Calculated properties

| compound | space group | system | functional | remark | result | experimental value |
|---|---|---|---|---|---|---|
| MnCoB2 | Pmn21 | (100) surface, 7.6 Å film | PBE | - | calculated band gap Eg 0.00 eV | - |
| fluorite-type LuH2 | - | V_H⁰ defect, 24-atom simulation cell, H-rich chemical potentials | TPSS | doubtful: it includes the strain energy of another functional's geometry | ΔEf 1.44 eV | - |
| HfN | P63mc | - | PBE | doubtful: it includes the strain energy of another functional's geometry | enthalpy of formation -1.27 eV atom⁻¹ | HfN (NaCl type, Fm-3m): formation enthalpy = -369.4 kJ/mol |
| LiGeTaO5 | C2/c | neutral Ta vacancy, 32-atom cell | LDA | - | calculated largest eigenvalue gap in the neighborhood of the Fermi level 2.611 eV; calculated E_LUMO − E_HOMO 0.032 eV | - |
| Ta6C5Si | - | slab model of the (100) surface, parent-cubic {110} orientation, with a thickness of about 10 Å | r2SCAN | - | calculated band gap Eg 0.00 eV | - |
| ScMgSe2I | I-4m2 | - | PBEsol | - | bulk elastic modulus 44 GPa | - |
| WMo4C5 | Amm2 | neutral W-on-Mo antisite (site 2 of 2), 30-atom cell, from the pure elements | r2SCAN | doubtful: it includes the strain energy of another functional's geometry | ΔEf -0.02 eV | - |
| rock-salt HfC | Fm-3m | V_Hf⁰ defect, 32-atom simulation cell, Hf-rich chemical potentials | PBE | - | ΔEf 9.01 eV | - |